Simulation summary

1. scandium lead titanium oxide Sc2PbTiO6 [R3, rhombohedral], biaxially strained by +2.4% in the (0001) plane: DFT (r2SCAN) volume 12.8 A^3/atom
2. Sr2RhAg [P4/mmm]: DFT (LDA) average Fermi velocity 5.160 10⁵ m/s
3. Cd3ZnO4 [P-43m]: MACE-MPA-0+D3(BJ) (machine-learned potential) lowest zone-center optical phonon frequency (negative if imaginary) 68.95 cm^-1
4. magnesium zirconium nitride MgZr3N [Pmmm, orthorhombic]: DFT (r2SCAN) volume 19.1 A^3/atom
5. strontium copper silver arsenide Sr3CuAg2As3 [R32, rhombohedral], (10-10) plane strained biaxially by -3%, remaining dimensions unchanged: DFT (r2SCAN) (remark: without LO-TO splitting) top zone-centre optical mode 241 cm^-1
6. sodium silver lithium antimonide NaAgLiSb [P6_3mc, hexagonal]: hybrid DFT (HSE06) computed Eg 0.36 eV
7. Mg-Ti-Rh-In compound Mg2TiRh4In [P4/mmm, tetragonal]: SCAN+rVV10 (remark: doubtful: the average over energy may be far from the value at the Fermi level itself, and can even change the other way) electronic DOS in a window of about ±0.2 eV centered on the Fermi energy 0.215 states/eV per atom
8. Ca4MgTe2S3 [Imm2, orthorhombic]: DFT (PBEsol) volume 24.9 A^3/atom
9. Mg3ZnSi2O8 [P-3m1]: hybrid DFT (HSE06) computed Eg 6.04 eV
10. CaIn2SnO6 [R3]: DFT (PBEsol) E_form -1.97 eV/atom
11. palladium iridium germanide PdIrGe [P6_3mc, hexagonal]: DFT (r2SCAN) electrical resistivity at 300 K 9.8 μΩ·cm
12. AgSbO2 [C2/c]: DFT (PBEsol) me* 0.70 m0